BEEF-vdW predicts that Sc₅SnTe₅ in C2/m, #12 has a density of electronic states g(E) within roughly 0.4 eV on either side of the Fermi level of 0.340 states/eV per atom.
r2SCAN+SOC gives an In-for-Ga substitution (site 3 of 3) in Ga₃AlAs₂Sb₂ in Pm, #6 (1 out of 12) (remark: doubtful: it includes the strain energy of another functional's geometry) a ΔE_sub of 0.36 eV.
DFT-r2SCAN gives a (001) slab of Co₂Pt in I4₁/amd, #141 (11.0 Å slab) a WF of 4.89 eV.
B3LYP predicts that ordered HfSe₁.₅Te₀.₅ in P2/m, #10 has a calculated width of the largest electronic gap close to EF of 0.379 eV and a calculated gap between the highest occupied and lowest unoccupied levels of 0.379 eV.
optPBE-vdW gives BaIrO4 in C2/c a volume per atom of 16.8 A^3/atom.
DFT-PBEsol gives ordered Mo₀.₅W₂.₅Al₄ in Cmmm, #65 a density of electronic states g(E) within roughly 0.4 eV on either side of the Fermi level of 0.687 states/eV per atom.
DFT-r2SCAN gives Ti8Al15Ge in C2 a density of electronic states g(E) within roughly 0.4 eV on either side of the Fermi level of 0.438 states/eV per atom.
DFT-PBEsol gives a (110) slab of L-Mg₂NF (8.9 Å slab) an E_vac − E_CBM of 3.34 eV.
DFT-r2SCAN predicts that Mn₇CrCo in Fmm2, #42 (remark: doubtful: the cell and its end members may not have kept one structure) has a mixing energy relative to Mn₈Co and Cr₈Co in the I4/mmm structure of 24.09 meV/atom.
PBEsol+DMFT gives Cr₄AuGaC₂ in P6̄m2, #187 a largest long-lived d-shell local moment in the paramagnetic state of 0.524 Bohr magnetons, a maximum instantaneous local moment of a d shell of 2.010 Bohr magnetons and a quasiparticle mass enhancement of 1.395.
DFT-PBEsol predicts that Pd₃AgZn in C2/m, #12 has a B0 of 167 GPa.
DFT-PBEsol predicts that a (100) slab of MnNi₃ in I4/mmm, #139 (5.3 Å slab) has a WF of 4.81 eV.
DFT-HSE06 gives a (001) slab of TiVO₄ in C2/m, #12 (6.2 Å slab) a mean nearest-neighbour distance of 1.751 Å, a slab thickness between the outermost nuclei of 6.471 Å and a min. internuclear distance of 1.550 Å.
DFT-PBEsol gives a (101) slab of Ti₅WCo₄ in P4/mmm, #123 (11.8 Å slab) a density of electronic states g(E) within roughly 0.2 eV on either side of the Fermi level of 1.236 states/eV per atom.
DFT-HSE06 gives a (100) slab of Cd₂HgS₂Te in I4̄m2, #119 (4.3 Å slab) a surface energy of 0.20 J m-2.
DFT-HSE06 predicts that a (001) slab of Ni₂PtF₈ in C2/m, #12 (12.5 Å slab) (remark: not the ground state) has an E_vac − E_CBM of 4.83 eV.